1. LiMnP (P4222): HSE06 calculated band gap 1.7 eV
2. TiPtPb (F-43m): HSE06 calculated band gap 1.1 eV